Simulation summary

Ge substituting for As (site 2 of 3) in a sheet of ordered SiAs<sub>0.5</sub>P<sub>0.5</sub> (16.7% Ge doping) was studied in GGA-PBE, where its calculated width of the largest electronic gap close to E<sub>F</sub> equals 1.298 eV and its calculated gap between the highest occupied and lowest unoccupied levels equals 0.000 eV.